compound & symmetry & theory & occupation n_4d per Zr atom & E$_F$-referenced center of mass of the occupied Zr 4d partial DOS [eV] & occupation n_4d per Pd atom & E$_F$-referenced center of mass of the occupied Pd 4d partial DOS [eV] \\
\hline
hexagonal ZrPd$_3$ & No. 194 & r2SCAN & 2.8 & -3.18 & 9.3 & -3.43 \\